DFT results

Task: estimate the r2SCAN+rVV10 result for the band of the Si-O stretch of O bonded to Hf and Si (mixed with the Hf-O stretch of O bonded to Hf and Si; one mode per cell) at the reacting site before the step O-HfCl3* + MeOH → O-HfCl2(OMe)* + HCl (earlier: HfCl4 binds at O-H and loses Cl as HCl) on Q³ α-cristobalite SiO2(101) surface (4.9 SiOH nm⁻²) (cell covering 1.6 square nanometres) (remark: not checked against measurements).
Answer: infrared intensity (per cell, field normal to the surface) 340 km/mol

Q: What does PBEsol give for the band of the antisymmetric N-C stretch of CH3 bonded to N (3 modes per cell) at the reacting site after the step O-H* + Hf(NMe2)4 → O-Hf(NMe2)3* + HNMe2 on β-Si3N4(0001) with 6.0 OH and 6.0 NH per nm² (1.5 nm² cell) (remark: not checked against measurements; the product may have lower forms; rough, from few k-points)?
A: The infrared intensity (per cell, summed over both in-plane directions) is 110 km/mol.

Task: estimate the PBEsol result for the band of the C-C stretch of CH3 bonded to C (mixed with the N-C stretch of CH2 bonded to C and N; the lower in wavenumber of 2 such; 2 modes per cell) at the reacting site after the step N-H* + Hf(NEtMe)4 → N-Hf(NEtMe)3* + HNEtMe on Si(100)-(2×1), with one NH2 and one H on each dimer, and every NH2 on the same side of the row (1.2 nm² cell) (remark: not checked against measurements; the product may have lower forms).
Answer: infrared intensity (per cell, field normal to the surface) 0.1 km/mol

Q: What does rev-vdW-DF2 give for the band of the torsion of CH3 bonded to three Mo (one mode per cell) at the reacting site after the step NMe2* → NMe* + CH3* (earlier: NMe2 is adsorbed alone) on uncovered (110) face of molybdenum (cell covering 1.1 square nanometres) (remark: not checked against measurements; the product may have lower forms)?
A: The infrared intensity (per cell, field normal to the surface) is 0.0 km/mol.